{"formula": "monoclinic (P21/c) Hf0.5Zr0.5O2 with Al on 6.25% of the cation sites, Sc on 6.25% of the cation sites and compensating vacancies on 3.12% of the O sites", "case": "stress-free, one quasi-random Hf14Zr14Al2Sc2O62 cell", "xc": "HSE06 on r2SCAN+rVV10 geometries", "remark": "not checked against measurements; a more distorted form of the stress-free polar phase is lower", "total energy relative to the ferroelectric orthorhombic phase (Pca21) [meV per formula unit]": -63.9}
{"formula": "Si-doped monoclinic ZrO2 (P21/c) with 3.12% of cation sites doped and uncompensated O vacancies on 1.56% of O sites", "case": "stress-free, one quasi-random Zr31SiO63 cell", "xc": "LDA", "remark": "not checked against measurements", "total energy relative to the ferroelectric orthorhombic phase (Pca21) [meV per formula unit]": -17.7}
{"formula": "tetragonal (P42/nmc) ZrO2 with Al on 6.25% of the cation sites, compensating vacancies on 1.56% of the O sites and uncompensated vacancies on 3.12% of the O sites", "case": "stress-free, one quasi-random Zr30Al2O61 cell", "xc": "r2SCAN+rVV10", "remark": "this method missed its lab check", "total energy relative to the ferroelectric orthorhombic phase (Pca21) [meV per formula unit]": 11.8}
{"formula": "ZrO2 + 3.12 at.% Sc + 3.12 at.% Ta (cation basis), orthorhombic Pbca, antipolar", "case": "stress-free, one quasi-random Zr30ScTaO64 cell", "xc": "r2SCAN", "remark": "not checked against measurements", "total energy relative to the ferroelectric orthorhombic phase (Pca21) [meV per formula unit]": -10.0}